First-principles data

tetragonal Ti2NbCN2 (I4mm), (110) surface, 8.6-Å-thick slab by WC -> near-Fermi-level density of states (DOS, window half-width ≈ 0.2 eV) 0.395 states/eV per atom
CrTiSiN (R3m) by DFT-PBEsol -> near-Fermi-level density of states (DOS, window half-width ≈ 0.2 eV) 0.948 states/eV per atom, ⟨vF⟩ 2.209 10⁵ m/s, spin polarization near the Fermi level -2.77 %, largest on-site spin moment 0.368 Bohr magnetons
trigonal NbTi2C3 (P-3m1) by OFR2 -> near-Fermi-level density of states (DOS, window half-width ≈ 0.2 eV) 0.278 states/eV per atom
orthorhombic Ni2SnAs (Pmmn) by r²SCAN+rVV10 -> near-Fermi-level density of states (DOS, window half-width ≈ 0.2 eV) 0.513 states/eV per atom